DFT results

Pt4GeSi (C2/m), Ga substituting for Si, 1 in 4 by revPBE (remark: doubtful: it includes the strain energy of another functional's geometry) -> substitution energy 0.7 eV
GaAl3B2As6 (Cm) by WC -> mean electron effective mass 0.21 m_e
Ir6Pt (Immm), Co substituting for Pt, 25% Co by DFT (r2SCAN) (remark: doubtful) -> net spin moment of the cell 2.313 μB
3R-MoSe2 (R3m), sheet, 2 layers by PBE+D3(BJ) -> mean distance to the nearest neighbour 2.527 Å, height between the outermost atoms 9.703 Å, mean spacing of the layers 6.355 Å
3C-SiC (F-43m) by DFT (PBE) -> theoretical widest gap near the Fermi level 1.351 eV, theoretical gap between filled and empty levels 1.351 eV; vs observed: band gap = 2.36 eV (3C, 298 K)
PtPdGeSi (Cm, no. 8) by DFT (PBEsol) (remark: doubtful: it includes the strain energy of another functional's geometry) -> formation energy -0.6 eV/atom
chalcopyrite GaCuSe2(110) slab (I-42d, no. 122), 5.9 Å thick film by DFT (PBE) -> ionization energy 5.2 eV
alpha-cristobalite SiO2(100) slab (P41212, no. 92), 5.0 Å thick film by PBE+D3(BJ) (remark: doubtful: it includes the strain energy of another functional's geometry) -> surface energy 0.8 J/m2; vs observed: SiO2 (phase not stated): mean surface energy = 0.287 J/m²